{"compound": "(101) surface of α-cristobalite SiO2 with 4.9 Q³ silanols/nm²", "system": "band of the antisymmetric N-C stretch of CH3 bonded to N (mixed with the rock of CH3 bonded to N; 2 modes per cell) at the reacting site after the step O-SiMe3* + SiH(NMe2)3 → O-SiH(NMe2)2* + SiMe3(NMe2) (earlier: SiMe3(NMe2) binds at O-H and loses NMe2 as HNMe2), in-plane cell area of 1.6 nm²", "method": "PBEsol", "remark": "such values missed their lab check in r2SCAN+rVV10; the product may have lower forms", "intensity-weighted average harmonic wavenumber [cm-1]": 1194}